Within r2SCAN meta-GGA, full-Heusler Fe2TiGe in Fm-3m is found to have a volume of 11.8 Å³ per atom.

Ca6CBi2 in P-3m1 was studied in r2SCAN meta-GGA, where its volume equals 29.1 Å³ per atom.

LiCaSbSiO$_6$ in P4$_2$/n was studied in r2SCAN meta-GGA, where its volume equals 9.8 Å³ per atom.

MoON in P2$_1$/m was studied in r2SCAN meta-GGA, where its volume equals 12.6 Å³ per atom.

Within r²SCAN+rVV10, CsNaY$_2$In(O$_2$)F$_9$ in Amm2 is found to have a volume of 15.2 Å³ per atom.

CuGeAsS in R3m was studied in HSE06 hybrid DFT, where its volume equals 20.3 Å³ per atom.

Co$_3$Ni$_4$CuSi$_{16}$ in R$\bar{3}$m was studied in r2SCAN meta-GGA, where its volume equals 12.8 Å³ per atom.

Na$_4$AgAu in I422 was studied in r2SCAN meta-GGA, where its volume equals 25.6 Å³ per atom.